Calculated properties

Calculations on a (100) film of Ti2WB2 (about 9 Å thick (on the ordered crystal's own axes)) with optB86b-vdW yield a work function of 4.08 eV.
Calculations on the (10-10) surface of Y6GaAs2 in P-62m (6.8 Å film) with DFT (r2SCAN) yield a work function of 2.94 eV.
Calculations on Ge4 Hf1 Nb3 Pt4 in Pm with DFT (r2SCAN) yield a volume of 16.2 Å³ per atom.
With r2SCAN+D3(BJ)-ATM, we obtain for a neutral Li interstitial (Li$_\text{i}$) in Mg1 O8 Zn7 in I$\bar{4}$2m (relative to the pure elements, supercell of 32 atoms) a formation energy of -0.14 eV.